DFT results

Crystal & Space group & Functional & Bulk modulus K [GPa] \\
\hline
Al$_{32}$Na$_{5}$Ge$_{4}$ & P$\bar{4}$m2 & r²SCAN+rVV10 & 56 \\
Al$_{2}$Be$_{2}$MgN$_{4}$ & P$\bar{3}$m1 & DFT-r2SCAN & 197 \\
MnCa$_{4}$Si$_{3}$ & I4/mcm & DFT-r2SCAN & 48 \\
Al$_{2}$CuLiSe$_{4}$ & Pc & r²SCAN+rVV10 & 56 \\